LiO4Rb2V (space group Cmc21), negative charge carriers (e⁻) by r2SCAN + SOC (remark: The electrons are so heavy that they may hop rather than move in bands, which the calculation assumes) -> (PF/τ)_max (300 K) 7.3 ×10¹⁰ W/(m K² s), (PF/τ)_max (600 K) 7.3 ×10¹⁰ W/(m K² s), (PF/τ)_max (900 K) 6.1 ×10¹⁰ W/(m K² s)
Se2SnSr (space group Cm), p-type carriers by HSE06 + SOC -> (PF/τ)_max (300 K) 9.9 ×10¹⁰ W/(m K² s), (PF/τ)_max (600 K) 30 ×10¹⁰ W/(m K² s), (PF/τ)_max (900 K) 52 ×10¹⁰ W/(m K² s)